Compound  Symmetry  System  Functional  Remark  Result
K2NiCl4  P4/mmm, tetragonal  -  DFT-LDA  -  formation energy -1.6 eV/atom
ordered Sn0.75Ge0.25Se  Cm, monoclinic  0.5 GPa  DFT (PBEsol)  doubtful  ε_∞ (isotropic average) 12.21; zero-frequency electronic refractive index (directional average) 3.494
LaAgPdAu  Pmmm, orthorhombic  -  PET-OMAD-S (machine-learned potential)  doubtful: it relaxed to a cell whose proportions differ from the given one's by over 8%; without LO-TO splitting  top zone-centre optical mode 131 1/cm
SnPbGe3Si3  Pm, monoclinic  (001) plane strained biaxially by +2%  DFT (PBEsol)  -  density of electronic states g(E) within roughly 0.2 eV on either side of the Fermi level 0.075 states/eV per atom; E_strain 7.692 meV/atom; average in-plane stress (tensile positive) 2.456 GPa
Na4HgP2  R-3m, rhombohedral  -  DFT (PBEsol)  -  computed minimum direct band gap 1.070 eV
HfZr2S3Se3  P3m1, trigonal  -  r2SCAN+rVV10  -  minimum optical phonon frequency ω_min at the Γ point (imaginary modes negative) 20.18 1/cm
Nb2WMo  F-43m  -  r2SCAN meta-GGA  without LO-TO splitting  top zone-centre optical mode 255 1/cm
ZrCuSn  P-6m2, hexagonal  -  PET-OMat-S (machine-learned potential)  without LO-TO splitting  top zone-centre optical mode 215 1/cm
ZrAgCuSn  F-43m, cubic  -  DFT (PBEsol)  -  bulk elastic modulus 119 GPa
PbSnSe2  P4/mmm, tetragonal  (001) plane strained biaxially by -1.6%  DFT (PBEsol)  -  cell volume per atom 27 Å³ per atom
SnZr2S2Se4  C2, monoclinic  -  r2SCAN+D3(BJ)  -  formation energy -1.2 eV/atom
Mg2SnGeO6  C2/m, monoclinic  -  SCAN+rVV10  -  computed minimum direct band gap 3.109 eV